Computed values

r2SCAN with spin-orbit coupling run on Pb3CdTe4 in Pm-3m finished: band gap calculated with r2SCAN including spin-orbit coupling = 0.00 eV
r2SCAN run on Dy2RhAg in Fm-3m, #225, (3 3 1)-oriented surface finished: vacuum work function = 3.23 eV
r2SCAN run on WBO4 in Amm2, #38, (0 1 0)-oriented surface finished: surface energy γ = 0.50 J/m2
r2SCAN run on Mg3B3C3Bi in R3, #146 finished: formation enthalpy = -0.10 eV/atom
r2SCAN run on CaAg2Si2 in I4/mmm, (112) surface finished: surface energy γ = 0.94 J/m2
r2SCAN run on Ti3TaN4 in R-3m, #166 finished: net magnetization = 0.00 μB per atom
AMSET without the carriers' screening of phonons (r2SCAN's bands fitted to HSE06's, with spin-orbit coupling) run on YCdSbTe in P3m1, temperature: 900, bands: hse06, carriers: holes, doping: 19 finished: μh (AMSET, 900 K) = 33 cm² V⁻¹ s⁻¹, hole mobility μh at 900 K along the second-highest-mobility axis (AMSET) = 38 cm² V⁻¹ s⁻¹, POP share of the total hole scattering rate at 900 K (pure crystal) = 95 %, inverse hole lifetime due to polar phonons in the impurity-free crystal at 900 K = 137.3 per ps, μh (p = 10¹⁹ cm⁻³, 900 K, AMSET) = 30 cm² V⁻¹ s⁻¹, hole conductivity σp from AMSET (10¹⁹ holes/cm³, 900 K) = 48 S/cm
r2SCAN run on NaTiWCo2As3 in P3m1, #156, (11-20)-oriented surface, no spin finished: surface energy γ = 1.58 J/m2
r2SCAN with independent particles and HSE06's gap, at long wavelengths run on CdZnSi2As4 in I-4, #82 finished: independent-particle birefringence Δn in the long-wavelength limit = 0.007, independent-particle refractive index in the long-wavelength limit = 3.23
HSE06+D3 run on NOF in P212121 finished: calculated band gap = 5.32 eV
r2SCAN+rVV10 run on Sn7Te2Cl10 in P1, #1, (1 0 0)-oriented surface finished: surface energy γ = 0.20 J/m2
HSE06 run on In2S3 in Cm, #8 finished: calculated band gap = 2.17 eV [experimental value: In2S3 (β, I41/amd): band gap 2.1 eV (indirect)]
r2SCAN, of the electrons alone, at long wavelengths run on Ca3Ti2O7 in Pnma, #62 finished: refractive index anisotropy (Δn) = 0.043, n = 2.212 [experimental value: Ca3Ti2O7 (Cmc21): refractive index 2.22 (at 589 nm, greatest principal value)]
r2SCAN+rVV10 run on MgSnTe2 in P4/mmm finished: bulk elastic modulus = 49 GPa
Boltzmann transport at a constant relaxation time (r2SCAN's bands fitted to HSE06's, with spin-orbit coupling) run on Na2ZnPbSn4 in P1, #1, temperature: 600, bands: hse06, doping: 19 finished: thermopower at 600 K for 10¹⁹ cm⁻³ hole doping within the constant scattering time approximation = 363 μV K⁻¹, hole conductivity effective mass at 600 K and a carrier concentration of 10¹⁹ cm⁻³ = 0.38 m0, hole Fermi-surface complexity factor (carrier density 10¹⁹ cm⁻³, T = 600 K) = 3.7, maximum p-type power factor at 600 K (τ = 10 fs) = 28.7 μW/(cm K²), maximum p-type power factor along the best axis at 600 K (τ = 10 fs) = 46.4 μW/(cm K²), p-type PF_best/PF_worst at 600 K and the optimal doping for the best axis = 2.5
r2SCAN+rVV10 run on Bi4Te3S3 in R3m, #160 finished: κ-weighted median phonon MFP (r2SCAN, BTE, 300 K) = 41.6 nm, isotope-pure κph at T = 300 K, averaged over directions (BTE, r2SCAN) = 1.61 W/m·K, four-phonon (4ph) share of scattering among the phonons responsible for heat transport at 300 K from the Peierls–Boltzmann equation in r2SCAN = 9.8 %
r2SCAN+rVV10 run on CHB in P4/nmm, #129 finished: calculated band gap = 1.62 eV
r2SCAN run on SiB4CP4 in R3m, #160, (01-15)-oriented surface (remark: may be polar) finished: surface energy γ = 2.55 J/m2
HSE06 with spin-orbit coupling where it matters, over all directions run on Ge2SeS in P2_1/m, #11, carriers: electrons finished: effective mass of electrons = 0.48 m0
r2SCAN with independent particles and HSE06's gap, at 589 nm run on Dy6ZnTiO12 in Cm, #8, gap: HSE06, wavelength: 589, thickness: 500 (remark: 4f levels left out) finished: refractive index at 589 nm (for photon energies below the direct gap) = 1.98, optical birefringence at λ = 589 nm (provided ħω is below the direct bandgap) = 0.035
r2SCAN run on Gd3BiMnTi3O14 in R-3m (remark: the magnetic order is undecided) finished: highest magnetic moment on any atom = 6.82 μB, magnetisation μ0M = 1.06 T, min(E_non-FM) − EFM = 0.0 meV per magnetic atom
Boltzmann equation in the hybrid HSE06+D3 run on MoAs2Te2 in P3m1, #156, temperature: 300 (remark: relaxed again to a c axis 12% shorter than its try's) finished: phonon ⟨Γ/ω⟩ at 300 K (HSE06, BTE) = 0.47 %, off-diagonal share of the lattice thermal conductivity at 300 K in an HSE06 BTE calculation = 0.49 %
rev-vdW-DF2 run on Pb3As2 in R-3m finished: calculated density = 9.11 g/cm3, signed distance to the hull of all other phases (positive above) = 68 meV per atom, electronic density of states at the Fermi level N(EF) = 0.45 per eV per atom
r2SCAN+rVV10 run on NaBiSe2 in Fd-3m, #227 finished: bulk elastic modulus = 42 GPa